Simulation summary

crystal; symmetry; functional; magnetic moment [μB/atom]
Ti3Si; P4_2/n, no. 86; r2SCAN meta-GGA; 0.00
scandium bismuthide; P6_3/mmc, no. 194; r2SCAN+rVV10; 0.00
MoNi3As3; Amm2; r2SCAN+rVV10; 0.00
CaBe5P4; R3m, no. 160; r2SCAN meta-GGA; 0.00
Co10SnB3; Fm-3m; r2SCAN meta-GGA; 0.81
In2Sn3Si2; I4/mmm, no. 139; r2SCAN meta-GGA; 0.00
LaNbS4; I4/mcm, no. 140; r2SCAN+rVV10; 0.00
(H3O)Fe2O(AsF5)(AsF6)3F2; C2/m; r2SCAN+U+rVV10; 0.00
ordered In0.8Al0.2N; I-4, no. 82; r2SCAN meta-GGA; 0.00
ZnGa2As2; P6_3/mmc, no. 194; r2SCAN+rVV10; 0.00
CrV2CN2; P3m1, no. 156; r2SCAN meta-GGA; 0.00
CaZrWN4; P-1; r2SCAN meta-GGA; 0.00